DFT-HSE06 gives BaBeB$_2$O$_5$ (P2$_1$, #4) a calculated minimum vertical gap between the valence and conduction bands of 4.22 eV.

r2SCAN+U gives rubidium magnesium chromium fluoride (Rb$_2$MgCrF$_6$) (P4/mbm, #127) (remark: the magnetic order is undecided) a largest atomic magnetic moment of 3.11 μ_B, a magnetisation μ$_{0M}$ of 0.33 T and a min(E$_{non}$-FM) − E$_{FM}$ of 0.0 meV per magnetic atom.